Calculated properties

According to DFT-r2SCAN, Pd segregated at the Σ5 (210)[001] symmetric tilt grain boundary in fcc Cu (substitutional at a Cu site 1.7 Å from the GB plane, one solute per 0.86 nm²) (remark: this method missed its lab check) has an energy change on moving the solute from a substitutional site in bulk Cu to the segregation site of -0.17 eV.